Computed values

formula, system, functional, remark, result
bilayer of ZrSSe (Se-Zr-S from the bottom) on ZrSSe (S-Zr-Se from the bottom) sliding from AbC AcB to AbC BaC stacking, "bottom-up stacking notation, uppercase anions", optB86b-vdW, not checked against measurements, "unit-cell parameter frozen at the single-layer value 3.708 angstrom; change in the electrostatic potential rise from the vacuum below to the vacuum above -185.6 mV; out-of-plane 2D switchable polarisation (magnitude of ΔPz/2) 0.822 pC/m; C11 (2D, monolayer) 72.4 N/m; C12 (2D, monolayer) 14.6 N/m"
a bilayer of GaSe-type Ga2SSe (Se-Ga-Ga-S from the bottom) on GaSe sliding from AbbA BaaB to AbbA CbbC stacking, "sites lettered from the bottom, anions in capitals, strained to a common lattice", DFT (LDA), not checked against measurements, cell parameter a 3.662 angstrom; change in the electrostatic potential rise from the vacuum below to the vacuum above 1.4 mV; out-of-plane 2D switchable polarisation (magnitude of ΔPz/2) 0.006 pC/m; ΔE_slide out of AbbA BaaB stacking 14.87 meV per unit cell; sliding barrier per area (out of AbbA BaaB stacking) 1.281 meV/Å²; interlayer slip barrier out of AbbA CbbC stacking 11.13 meV per unit cell